DFT results

- a-InGaZnO4 (low density, 4.75 g/cc), metal atom (of those within 4 Å) whose 1s level changes most at an O vacancy (charge +2): LAK ΔSCF on r2SCAN geometries (remark: not checked against measurements; a learned potential made the glass; some sites include a lasting rearrangement of the glass) intersite spread in the chemical shift of the Ga 2p photoelectron binding energy (1σ, restricted to the 8 sites where that atom is Ga) 0.50 eV, intersite spread in the chemical shift of the Zn 2p photoelectron binding energy (1σ, restricted to the 10 sites where that atom is Zn) 0.52 eV